Calculated properties

Within RPBE ΔSCF on r2SCAN+rVV10 geometries, an F atom (bonded to Al of the surface) of reacted CF2 (split into CF (on Ru) and F (on Al)) on bare RuAl(110) (coverage 1.00 per nm²) (remark: its lab check passed, but had no case like this; other products may be lower) is found to have a core-level F 1s binding energy (from the Fermi level, calibrated to one measured line) of 684.14 eV.